missing O atom with F added, near the boundary of amorphous Al2O3 on amorphous SiO2, in the amorphous Al2O3, 0.5 Å away from interface 2
functional: HSE06
remark: one site in one model; shallow levels aren't counted
stable defect charge at EF − EV = 0, with EV that of a-Al2O3: 1 e
stable charge state at the CBM of amorphous Al2O3: -1 e

aqueous-phase scission of the hafnium–oxygen bond in Hf(OH)F2-OHf(OH)3 (a molecular model for HfO2) by the HF2⁻ ion, 3 extra explicit H2O, [etchant] = 1 M, incoming ligand coordinates to the metal first
functional: PBE0-D3(BJ)/SMD//B3LYP-D4
remark: this method missed its lab check; the metal has fewer neighbors than in many solids, so may react far more easily than its film; the metal may hold too few waters; ωB97M-V's barriers on metals are below measured ones; forms with a further bridge, which can be much lower, were left out
largest free energy barrier at 25 °C measured from the reactants or any preceding minimum: 62.2 kJ/mol
log10 of the pseudo-first-order Eyring rate constant per bond in s⁻¹ at 25 °C and 1 mol/L etchant: 1.9

amorphous In-Ga-Zn oxide (In:Ga:Zn = 1:3:6), O atom (bonded to 1 In, 1 Ga and 1 Zn; 3.14 Å from the defect) at an O vacancy with one H 2.4 Å away (charge -1; as H on metal; the missing O was bonded to 2 In, 1 Ga and 1 Zn; the metals nearest to the vacant site are In at 1.7 Å, Ga at 1.9 Å, Zn at 2.3 Å, In at 2.6 Å and Zn at 3.4 Å)
functional: r2SCAN
remark: not checked against measurements; a learned potential made the glass; it may ionize in a larger cell; metals trap two of the electrons, and in HSE06 such forms are almost never as stable as charge +1; without the cell's charged background, about 0.2 eV higher per unit of positive charge; with the core hole its sign may differ
initial-state O 1s core-level binding energy shift relative to the O average in the defect-free film: -0.38 eV
initial-state chemical shift of the O 1s XPS binding energy from the same atom's defect-free value: -0.08 eV

indium zinc oxide (amorphous, 1 In per 2 Zn), In atom (bonded to 4 O; to 6 O without the defect; 2.81 Å from the defect) at interstitial H (charge -1; as H on metal; nearest metals Zn at 1.7 Å, In at 2.0 Å, Zn at 2.7 Å, In at 2.8 Å and Zn at 2.9 Å)
functional: r2SCAN
remark: not checked against measurements; a learned potential made the glass; usually not the lowest form at this charge; includes a lasting rearrangement of the glass; without the cell's charged background, about 0.2 eV higher per unit of positive charge; with the core hole its sign may differ
initial-state In 1s core-level binding energy shift relative to the In average in the defect-free film: 0.38 eV
initial-state chemical shift of the In 1s XPS binding energy from the same atom's defect-free value: 0.48 eV

the gas-phase abstraction Ir(EtCp)(CO)2 + NH2 → Ir(cyclo[C(CH2CH2)CHCHCHCH])(CO)2 + NH3
functional: ωB97X-D3(BJ)
R_C–H (reacting bond in reactant 1): 1.10 Å
Mayer bond order in reactant 1 of the C–H bond involved in the reaction: 0.97
q_Hirshfeld(Ir) in the first reactant: 0.04 e
Hirshfeld atomic charge of the carbon at the reaction centre in the first reactant: -0.12 e

layer of O atoms on the Al/Cu-terminated (001) facet of η2-CuAl (lattice axes ordered b < c < a), simulation cell of 1.23 nm² in the surface plane
functional: r2SCAN+rVV10//rev-vdW-DF2
remark: not checked against measurements
average formation energy per adsorbate with respect to O2 gas, 0.8 adsorbates/nm²: -3.64 eV

the first transition state in the aqueous oxidation of the Zn-Se bond of Zn(OH)(H2O)2-SeH (a cluster model of ZnSe) by H2O2, 3 further explicit waters, etchant at 1 mol/L, multistep oxidation; at this point: Zn-O forms
functional: B3LYP-D4/C-PCM
Zn–Se distance to the leaving group: 2.390 Å
imag. freq. (abs. value): 81 cm^-1
length of the partially formed Zn-O bond: 2.960 Å
angle between the forming bond and the leaving-group bond: 86 degrees

bond cleavage in (CH3)3CNH2* to yield CH3C(CH2)(CH3)NH2* and H* on Rh(111) with an acetylacetonate adlayer of 1.9 ligands nm⁻², 1.57 nm² cell, acac: acetylacetonate
functional: rev-vdW-DF2
remark: this method missed its lab check on clean surfaces' barriers; any barrier to entering the layer is left out
energy of the activated complex relative to the reactant in the gas phase: -0.74 eV

bilayer of MoSSe (Se-Mo-S from the bottom) on MoSSe (S-Mo-Se from the bottom) sliding from AbA BcB to AbA CaC stacking, biaxially strained by +4%, stacking written from the bottom layer up, anion sites capitalized
functional: LDA
remark: the same calculation in r2SCAN+rVV10 missed its lab check
width of a shear stacking boundary according to the Frenkel-Kontorova model: 3.06 nm

(Al, Ta) co-doped monoclinic ZrO2 (P21/c) with 6.25% Al and 6.25% Ta on the cation sites, εxx = εyy = -2% referred to the polar phase's (001) plane, this phase's own lowest-energy orientation, one SQS realization, Zr28Al2Ta2O64
functional: HSE06 on r2SCAN+rVV10 geometries
remark: not checked against measurements
HOMO offset relative to the polar Pca2_1 film, with levels aligned at the anions: -0.06 eV
E_CBM − E_CBM(polar Pca21 film), aligned at the anions: -0.24 eV

amorphous Ga-Zn oxide (Ga:Zn = 1:5), O atom (bonded to 2 Ga and 2 Zn; 3.73 Å from the defect) at an O vacancy holding one H (charge +1; as H on metal; the missing O was bonded to 1 Ga and 3 Zn; nearest metals Zn at 1.9 Å, Ga at 2.0 Å, Zn at 2.0 Å, Zn at 2.4 Å and Zn at 3.1 Å)
functional: r2SCAN
remark: not checked against measurements; a learned potential made the glass; without the cell's charged background, about 0.2 eV higher per unit of positive charge; with the core hole its sign may differ
initial-state O 1s core-level binding energy shift relative to the O average in the defect-free film: 0.80 eV
initial-state chemical shift of the O 1s XPS binding energy from the same atom's defect-free value: 0.04 eV

second intermediate in the aqueous cleavage of the Si-N bond of Si(NH2)(OH)2-N(SiH3)2 (a cluster model of silicon nitride) by OH⁻ with N(CH3)4⁺, 3 further explicit waters, etchant at 1 mol/L, its parts already together, associative path; at this point: adduct
functional: B3LYP-D4/C-PCM
Si–N distance to the leaving group: 1.834 Å

complex of one oxygen vacancy and 2 hydrogen atoms near the interface of GeO2 on Ge(001), in the amorphous GeO2, 0.4 Å away from interface 1
functional: HISS
remark: one site in one model; not checked against measurements
ΔE_pass (molecular H2 reference, EF at Ge midgap, negative if exothermic): -0.78 eV

Hf0.5Zr0.5O2 (polar orthorhombic, No. 29) doped with Y and W on 12.5% and 6.25% of the cation sites respectively, zero external stress, single Hf13Zr13Y4W2O64 SQS cell, concerted ferroelectric switching via tetragonal geometry
functional: LDA
remark: the same calculation in r2SCAN+rVV10 missed its lab check; real films switch at far lower fields
intrinsic coercive field from the maximum slope of the switching path, forward: 10.6 MV/cm
intrinsic switching field from the maximum slope of the energy path, backward: 8.5 MV/cm

aqueous cleavage of the Hf-O bond of Hf(OH)3-OZr(OH)3 (a cluster model of doped or mixed HfO2) by water, hydrolysis in pure H₂O, 3 explicit waters in addition to the reactants
functional: PBE0-D3(BJ)/SMD//B3LYP-D4
remark: this method missed its lab check; the metal has fewer neighbors than in many solids, so may react far more easily than its film; the metal may hold too few waters; ωB97M-V's barriers on metals are below measured ones; forms with a further bridge, which can be much lower, were left out
largest free energy barrier at 25 °C measured from the reactants or any preceding minimum: 47.6 kJ/mol
log₁₀(k_TST/s⁻¹) per bond (pure H₂O, 25 °C): 4.5

pristine TiN(100), ordered monolayer of the carboxylic acid C19H38O2 (R-COOH → RCOO* + ½ H2, R = octadecyl), coverage 3.74 molecules nm⁻², 1 per surface cell
functional: rev-vdW-DF2
number of gauche defects in the chains: 0 per cell
mean number of adsorbate–substrate bonds: 2 per molecule
average adsorbate–substrate bond length d(O–Ti): 2.08 Å

clean, distorted cubic TaN(100) surface, surface Ta atom (bonded to 5 N, and to N of the adsorbate; 0.6 Å below the adsorbate-free surface's top heavy atom; one of 2 alike) beside intact adsorbed N2H4, 0.65 nm⁻² coverage
functional: PBEsol ΔSCF on r2SCAN+rVV10 geometries
remark: its lab check passed, but had no case like this; the thin slab distorts; the surface is metastable, as it has a lower form; the slab is probably too thin, so it may be 0.4 eV off
Ta 4f7/2 core-level shift with respect to the substrate line: -0.26 eV

SiH3SiH2–H bond-breaking step Si2H6* → SiH3SiH2* + H* on Si-terminated t-MoSi2(112) with 2.4 (CH3)3CN nm⁻² preadsorbed, simulation cell of 1.65 nm² in the surface plane
functional: optB88-vdW//rev-vdW-DF2
remark: the same calculation in rev-vdW-DF2 missed its lab check on clean surfaces' barriers; the clean surface's cell may differ in width; it binds differently on the clean surface
change in apparent activation energy relative to the clean surface, both measured from the gas phase: 0.34 eV

F-modified Al(100) (3.1 F nm⁻² added to the bare surface), recoil ejection of AlF from the surface, one trajectory at 0 K in a 1.27 nm² cell, AlF recoiling as a unit along the outward normal with 8.665 eV, with 3 Al-F bonds to the surface and Al 1.62 Å under the highest atom, departing fragment: kicked atoms with clinging ligands, less any broken away
functional: r2SCAN molecular dynamics
m_sph of the departing fragment at t = 8.83 fs: 0.00 Bohr magnetons
m_sph of the departing fragment at t = 20.6 fs: 0.00 Bohr magnetons
m_sph of the departing fragment at t = 35.71 fs: 0.25 Bohr magnetons
m_sph of the departing fragment at t = 182.38 fs: 0.00 Bohr magnetons
m_sph of the departing fragment at t = 199.02 fs: 0.00 Bohr magnetons
m_sph of the departing fragment at t = 335.87 fs: 0.00 Bohr magnetons

amorphous In-Ga-Zn-O (In:Ga:Zn = 2:3:1), O atom (bonded to 2 Ga; 3.08 Å from the defect) at an O vacancy (charge +2; the missing O was bonded to 2 In, 1 Ga and 1 Zn; nearest metals In at 2.3 Å, Zn at 2.3 Å, In at 2.9 Å, Ga at 2.9 Å and Ga at 3.4 Å)
functional: r2SCAN
remark: such values missed their lab check; a learned potential made the glass
nuclear quadrupole coupling constant C_Q of ¹⁷O: -6.20 MHz
EFG asymmetry parameter η: 0.34

Al3Ni2 (P-3m1, #164), V_Ni–F complex, F at a site neighboring 2 Al
functional: r2SCAN
F LVM energy (lowest of 3 modes, fixed host): 16 meV
ħω_2 of F in the frozen host (ω1 ≤ ω2 ≤ ω3): 32 meV
highest vibrational mode energy ħω of F (host atoms fixed): 57 meV

C (Fd-3m, #227), Te_C at the (111) intrinsic stacking fault, in the q = 0 charge state
functional: HSE06 on r2SCAN geometries (VASP)
remark: not checked against measurements; a lower structure may be missing
E_seg at the site nearest the fault plane, negative for binding: -1.113 eV

β-Ga2O3 (C2/m, #12), Al_{Ga}–Zn_{Ga} pair, charge 0, spin 1/2, on the Ga site with 4 O at a mean 1.84 Å and the Ga site with 6 O at a mean 2.00 Å, about C1 symmetry, nucleus: Ga with 4 O at 1.83 to 1.86 Å, 3.22 Å from the atom with the most spin
functional: HSE06
remark: the isotropic part lacks core polarization
isotropic hyperfine parameter a(⁶⁹Ga): -22.5 MHz
anisotropic part (A∥ − a_iso)/2 of the ⁶⁹Ga hyperfine interaction: 0.59 MHz

indium gallium oxide (amorphous, 1 In per 5 Ga), Ga atom (with a share of the trapped electrons; neighbours O at 1.86, 1.88 and 1.92 Å; nearest metal Ga at 2.59 Å; 1.59 Å from the defect) at an O vacancy (charge 0; the missing O was bonded to 3 Ga; nearest metals Ga at 1.4 Å, Ga at 1.6 Å, Ga at 2.8 Å, Ga at 3.2 Å and Ga at 3.4 Å)
functional: HSE06 ΔSCF on r2SCAN geometries
remark: not checked against measurements; a learned potential made the glass
Ga 2p chemical shift in binding energy, referenced to the average of all Ga sites in the defect-free film: -0.53 eV